First-principles data

Q: What does r²SCAN+rVV10 give for a gain peak (mostly the symmetric C-H stretch of CH3 bonded to C) in the infrared difference spectrum (after less before, reacting groups only, field normal to the surface, 20 cm-1 line width) of the step O-H* + Hf(MeCp)2Me(OMe) → O-Hf(MeCp)2(OMe)* + CH4 on hydroxylated α-cristobalite SiO₂(101) (single silanols, 4.9 OH/nm²) (1.6 nm² per periodic cell) (remark: such values missed their lab check in r2SCAN+rVV10; the product may have lower forms)?
A: The harmonic wavenumber is 3024 cm-1.

Task: estimate the LAK on r²SCAN geometries result for a Ga atom (bonded to 4 O at 1.78 to 1.90 Å) in underdense amorphous InGaZnO₄ of density 5.53 g/cm³ (quenched structure 7, no defects) (remark: such values missed their lab check; a learned potential made the glass).
Answer: quadrupole coupling C_Q of ⁷¹Ga -15.2 MHz

Task: estimate the RPBE result for the twin boundary on (505̄2) in WC-type MoP (remark: not checked against measurements; a lower structure may exist; may depend on the cell's size).
Answer: grain boundary energy 1.513 J/m²

Q: What does r²SCAN on r²SCAN+rVV10 geometries give for a Cl atom (in ClGa; bonded to Ga) of reacted GaCl3 (split into ClGa (on Cu) and 2 × Cl (on Cu)) on bare Cu(111) (coverage 1.14 per nm²) (remark: other products may be lower)?
A: The Bader charge of Cl (ground state) is -0.54 e, the Bader charge of Cl (with the core hole, counting its charge) is 0.05 e and the adsorbate's gain of Bader electrons with the core hole (which overstates the charge transfer) is 0.83.

Q: What does RPBE//rev-vdW-DF2 give for B-B bond scission in adsorbed B2 to give 2 B* on Ru(101̄5)?
A: The activation barrier from the adsorbed reactant is 0.34 eV.

Q: What does rev-vdW-DF2 give for an ordered monolayer of the amine C10H6F17N (R-NH2 → RNH2*, R = 1H,1H,2H,2H-perfluorodecyl) on (1̄11) face of bare monoclinic HfO₂ (molecular coverage 3.44 nm⁻², 3 per periodic cell) (remark: this kind of calculation missed its lab check; such changes were mostly too negative)?
A: The change in work function on coating (the step in the vacuum level, with no band bending) is -1.28 eV.

Q: What does rev-vdW-DF2 give for splitting of CCHCHCHC(C)CC* into co-products CCHCHCHCC* and C2* on the (321) face of molybdenum (remark: not checked against measurements)?
A: The reaction energy (each species adsorbed separately) is -0.79 eV.

Task: estimate the r2SCAN result for an O atom (bonded to 3 Ga; 2.78 Å from the defect) (the higher in coupling of 2 such) at an O vacancy holding one H (charge +1; as H on metal; the missing O was bonded to 2 Ga and 1 Zn; nearest metals Ga at 1.9 Å, Ga at 2.0 Å, Ga at 3.2 Å, Ga at 3.3 Å and Zn at 3.5 Å) in a-GaZnO (Ga:Zn = 5:1) (remark: such values missed their lab check; a learned potential made the glass; the sign means little, as η is near 1).
Answer: quadrupole coupling C_Q of ¹⁷O 4.62 MHz and field-gradient asymmetry η 0.98

Q: What does RPBE//rev-vdW-DF2 give for the reaction SiF2CH3* → SiFCH3* + F* on Si-terminated Mo3Si(110)?
A: The activation barrier from the adsorbed reactant is 0.36 eV.

Task: estimate the r2SCAN result for antipolar orthorhombic Pbca HfO₂ with a barium cation fraction of 3.12% and a compensating oxygen-vacancy concentration of 1.56% of O sites (-2% biaxial strain relative to the polar phase's (111) plane, lowest-energy orientation for this phase, one Hf₃₁BaO₆₃ SQS cell) (remark: not checked against measurements).
Answer: energy relative to the polar Pca21 film -29.1 meV per formula unit

Q: What does optB88-vdW//r²SCAN+rVV10 give for an inhibitor layer of acetylacetone (enol) (bound by Hacac + H* → C5H7O2* + H2) on dimerized Si(100)-(2×1) surface saturated with one H atom per dimer atom (in-plane cell area 1.18 nm²) (remark: r2SCAN+rVV10 missed its lab check on layers' densities and losses; this layer may not form)?
A: The reaction energy per added molecule (from 0 to 0.8 per nm²) is -0.58 eV, the reaction energy per added molecule (from 0.8 to 1.7 per nm²) is -0.61 eV, the reaction energy per added molecule (from 1.7 to 2.5 per nm²) is -0.57 eV, the reaction energy per added molecule (from 2.5 to 3.4 per nm²) is -0.44 eV and the reaction energy per added molecule (from 3.4 to 4.2 per nm²) is 0.45 eV.

Q: What does r²SCAN on r²SCAN+rVV10 geometries give for a surface O atom (bonded to Al, and to P of the adsorbate; accepting an H bond from O; 0.3 Å above the adsorbate-free surface's top heavy atom) beside reacted PCl3 (split into Cl2P (on O) and HCl (with H from the slab, with no bond to the surface)) on (0001)-oriented α-Al₂O₃ with its surface hydroxylated to 15.3 bridging OH per nm² (θ = 0.73 nm⁻²) (remark: other products may be lower)?
A: The Bader charge of O (ground state) is -1.55 e and the Bader charge of O (with the core hole, counting its charge) is -0.92 e.

Q: What does rev-vdW-DF2 give for the reaction CHCHCHCHC* → CCHCHCHC* + H* on Ni/Si-terminated NiSi(010) (axes b < a < c) (remark: not checked against measurements; the surface itself rearranges)?
A: The reaction energy (each species adsorbed separately) is 0.81 eV.

Task: estimate the B3LYP-D4/C-PCM result for the first intermediate in the aqueous cleavage of the Ge-Ge bond of GeH2(OH)-GeH3 (a cluster model of germanium) by F⁻ (3 further explicit waters, etchant at 1 mol/L, associative path; at this point: adduct).
Answer: Ge-Ge distance (bond to the leaving group) 2.435 Å, Ge-F distance (new bond) 2.134 Å and angle between the new bond and the bond to the leaving group 85 degrees

Task: estimate the HSE06 on r²SCAN+rVV10 geometries result for antipolar orthorhombic (Pbca) HfO2 with Si on 6.25% of the cation sites, with the dopants filling adjacent cation planes in turn, normal to the polar phase's b axis (stress-free, Hf30Si2O64 cell) (remark: not checked against measurements).
Answer: energy relative to the polar Pca21 phase 24.2 meV per formula unit

Q: What does r²SCAN+rVV10 give for the reaction GaH(g) + NH2* → NH(GaH2)* (insertion in a surface bond) at a surface In atom on otherwise H-covered InN(0001) (H on three top atoms in four, a neighbouring In bears H, 1.30 nm² cell) (remark: the surface rearranged as it relaxed)?
A: The Ga-N distance at the transition state (a bond that the reaction forms) is 1.89 Å, the Ga-H distance at the transition state (a bond that the reaction forms) is 1.76 Å, the N-H distance at the transition state (a bond that the reaction breaks) is 1.58 Å and the lower bound on the transition state's imaginary frequency is 1306 cm-1.